First-principles data

r2SCAN+rVV10 run on SiH3(NEt2) adsorbed on Si(100)-(2×1), with one OH and one H on each dimer, and every OH on the same side of the row, adsorbed as the whole molecule, 0.85 per square nanometre (remark: not checked against measurements) finished: adsorption energy (negative if bound) = -0.67 eV
ωB97M(2)//PBE0-D3(BJ) run on gas-phase reaction ZrCp2(NMe2)2 → ZrCp2H(NMe2) + MeN=CH2 (remark: not checked against measurements) finished: ΔH^‡(298 K), single step = 201.9 kJ mol⁻¹
harmonic transition-state theory on r2SCAN+rVV10//rev-vdW-DF2 run on CHNH2(a) → NH2(a) + CH(a) on the ruthenium (10-15) surface (remark: the same calculation in rev-vdW-DF2 missed its lab check on barriers) finished: lg(k_fwd/s⁻¹) at 200 °C = 3.8, lg(k_fwd/s⁻¹) at 300 °C = 5.5, lg(k_fwd/s⁻¹) at 400 °C = 6.8, log10(k_rev/s⁻¹) at 300 °C, per site at unit coverages = -7.1
GGA-PBEsol run on monoclinic (P21/c) HfO2 with Ce on 6.25% of cation sites, the dopants filling adjacent cation planes in turn, normal to the polar phase's b axis, unstrained Hf30Ce2O64 supercell finished: mean static k value at fixed strain = 19.2, smallest principal component of the clamped static dielectric tensor = 15.9, middle eigenvalue of the static dielectric tensor at fixed strain = 19.8, maximum principal value of the clamped static dielectric tensor (constant strain) = 21.9
RPBE on r2SCAN+rVV10 geometries run on one Ag atom on a free-standing pristine PtS2 monolayer with the octahedral 1T structure (remark: the same calculation in r2SCAN+rVV10 missed its lab check; the highest hop lies on one face, not in the crossing) finished: energy at the top of the pass-through barrier, relative to the atom far from the sheet = 2.35 eV
r²SCAN run on TaC (space group Fm-3m), (110) surface, 15.8 Å slab, relaxed in the 1×1 cell, cut between atomic planes 1.58 Å apart, with Ta and C outermost on both sides, for the outermost C atom (remark: may depend on the slab's thickness; r2SCAN probably overstates the clean faces' magnetism) finished: outward relaxation relative to the bulk-terminated position = 0.01 angstrom, displacement parallel to the surface from the ideal bulk site = 0.00 angstrom, q_Bader = -1.66 e, closest C-Ta contact = 2.158 angstrom
HSE06 on r2SCAN+rVV10 geometries run on monoclinic Hf0.25Zr0.75O2, space group P21/c, with Ge substituted on 6.25% of the cation sublattice, cell and ions relaxed to zero stress, single Zr23Hf7Ge2O64 SQS cell (remark: not checked against measurements) finished: energy difference from the polar Pca2_1 phase, E − E(Pca2_1) = -58.4 meV per formula unit
RPBE//r2SCAN+rVV10 run on otherwise H-covered diamond(111), reaction CH3* → CH2* + H* (decomposition of an adsorbed fragment; the group's H moves to a surface C atom that is two bonds from its site) at two neighbouring top atoms (C-CH3 and bare C), simulation box cross-sectional area: 0.88 nm2 (remark: r2SCAN+rVV10 missed its lab check on barriers) finished: activation energy Ea = 1.16 eV, Ea,rev = 1.05 eV
ωB97X-D3(BJ) run on gaseous NiBr2, name: nickel dibromide finished: Hirshfeld charge on Ni = 0.35 e, Hirshfeld net atomic charge on each bromine = -0.17 e, Hirshfeld spin population on the Ni atom = 1.63, integrated spin density on each Br atom (Hirshfeld partitioning) = 0.19
PW6B95-D3(BJ)//ωB97X-D3(BJ) run on metathesis reaction NbCl5 + SiH2I2 → NbCl4I + SiH2ClI in the gas phase (remark: not checked against measurements) finished: enthalpy change of the reaction at 298 K = -9.0 kJ mol⁻¹
LAK on r2SCAN geometries run on In-Ga-Zn oxide (amorphous, 2:1:1 metal atomic ratio), O atom (bonded to 2 In and 1 Ga; to 2 In and 1 Zn without the defect; 2.33 Å from the defect) at an O vacancy (charge +2; the missing O was bonded to 1 In and 2 Ga; nearest metals In at 2.1 Å, Ga at 2.6 Å, Ga at 2.7 Å, Zn at 3.2 Å and In at 3.3 Å) (remark: such values missed their lab check; a learned potential made the glass) finished: C_Q(¹⁷O) = 6.03 MHz
r²SCAN run on low-density non-crystalline InGaZnO4 (mass density 5.53 g/cm³), O atom (bonded to 1 In, 1 Ga and 1 Zn; 2.84 Å from the defect) at an O vacancy (charge 0; the missing O was bonded to 3 In and 1 Ga; nearest metals In at 1.5 Å, Ga at 1.8 Å, In at 2.6 Å, In at 2.7 Å and Ga at 3.2 Å) (remark: such values missed their lab check; a learned potential made the glass; includes a lasting rearrangement of the glass) finished: C_Q(¹⁷O) = 4.91 MHz, quadrupole asymmetry parameter η = 0.62